Within HSE06, Pd2NiCo3FeMn (space group C2/m, monoclinic) (remark: doubtful: it includes the strain energy of another functional's geometry) is found to have a ΔH_f of -0.3 eV/atom.

Sr4RhAg2 (space group C2/m) was studied in MACE-MPA-0 (machine-learned potential), where its ΔH_f equals -0.2 eV/atom.

Zn3Hf3N (space group Fd-3m, cubic) was studied in rev-vdW-DF2 (remark: doubtful: it includes the strain energy of another functional's geometry), where its ΔH_f equals -0.9 eV/atom.

Ag7Zn2Ga2 (space group Imm2) was studied in r2SCAN+SOC (remark: doubtful: it includes the strain energy of another functional's geometry), where its ΔH_f equals 0.0 eV/atom.